Calculated properties

GGA-PBEsol predicts that a monoclinic TiTaGe2Si2(100) slab (C2, monoclinic) (4.3 Å film) has a work function φ of 4.44 eV.
optB88-vdW gives trigonal Hf4S2Se3Te3 (P3m1, trigonal) an average DOS within approximately ±0.4 eV of the Fermi level of 0.196 states/eV per atom.
LDA gives a 2D sheet of tetragonal Fe2SSe (P4mm, tetragonal) (4 layers) (remark: doubtful) an average DOS within approximately ±0.2 eV of the Fermi level of 0.636 states/eV per atom.
PET-OMAD-S (machine-learned potential) gives TiSb2 (I4/mcm) a formation energy from the elements of -0.47 eV per atom.
r²SCAN predicts that the neutral Ge vacancy in kesterite-type copper zinc germanium selenide (32-atom cell, from the pure elements) (remark: doubtful: it includes the strain energy of another functional's geometry) has a formation energy E_f of 2.00 eV.
GGA-PBEsol gives the (10-10) surface of TaNb2N3 (R32) (4.4 Å film) a calculated band gap of 0.00 eV.
GGA-PBE predicts that an orthorhombic TiVSi4(010) slab (Amm2, orthorhombic) (5.2 Å film) has a work function φ of 4.50 eV.
HSE06@PBE predicts that orthorhombic WSeTe (Pnnm, orthorhombic) has a calculated band gap of 1.25 eV.
RPBE gives cubic NbCd3 (Pm-3m, cubic) a calculated band gap of 0.00 eV.
PET-OMat-S (machine-learned potential) gives trigonal AuPdSn2 (P-3m1, trigonal) a cell volume per atom of 22.2 A^3/atom.
optB88-vdW predicts that HfZrSe3Te (Pm) has an average DOS within approximately ±0.4 eV of the Fermi level of 0.144 states/eV per atom.
GGA-PBEsol predicts that orthorhombic Ir2RuFe6Ni3 (Cmmm, orthorhombic) has an average distance between Ir and its 10 nearest neighbours of 2.567 angstrom.